formula & space group & theory & result \\
\hline
SnGe3C8 & #156 & GFN1-xTB (tight binding) & average DOS within approximately ±0.4 eV of the Fermi level 0.070 states/eV per atom; C11 174.6 GPa; C12 284.4 GPa; C13 109.8 GPa; C33 466.2 GPa; C44 94.19 GPa \\
CoRhSi4 & #123 & HSE06 & average DOS within approximately ±0.4 eV of the Fermi level 0.173 states/eV per atom \\